First-principles data

Formula & Symmetry & System & Theory & Result & observed \\
\hline
PrBiSe2Cl2 & P4mm & - & SevenNet-0+D3(BJ) (machine-learned potential) & lowest optical phonon frequency at Γ (imaginary shown as negative) -57.20 cm⁻¹ & - \\
GaAlPSb & Pmm2 & -1% biaxial strain parallel to (010) & r2SCAN & lowest optical phonon frequency at Γ (imaginary shown as negative) 81.80 cm⁻¹ & - \\
AgVS3 & R3c & - & MACE-MPA-0 (machine-learned potential) & lowest optical phonon frequency at Γ (imaginary shown as negative) 58.64 cm⁻¹ & - \\
KHF2 & I4/mcm & -1.2% biaxial strain in the (110) plane & LDA & lowest optical phonon frequency at Γ (imaginary shown as negative) 100.5 cm⁻¹; mean electronic dielectric constant ε∞ 2.040; orientationally averaged refractive index in the long-wavelength limit 1.428 & unstrained KHF2 (I4/mcm): refractive index 1.354 (single crystal, at 589 nm, in the basal plane) \\
rhombohedral GeTe & - & +1.5% biaxial strain parallel to (0001) & rSCAN & lowest optical phonon frequency at Γ (imaginary shown as negative) 94.52 cm⁻¹ & - \\
GeSi2 & I-4m2 & - & PET-OMat-S (machine-learned potential) & lowest optical phonon frequency at Γ (imaginary shown as negative) 102.7 cm⁻¹ & - \\
Zr2Ti2VN5 & R3m & - & PET-OMat-S (machine-learned potential) & lowest optical phonon frequency at Γ (imaginary shown as negative) 114.2 cm⁻¹ & - \\
KSn2AsBr2 & P-6m2 & [0001]–[11-20] shear strain: +2.4% & PET-MAD-S 1.6 (machine-learned potential) & lowest optical phonon frequency at Γ (imaginary shown as negative) 44.81 cm⁻¹ & - \\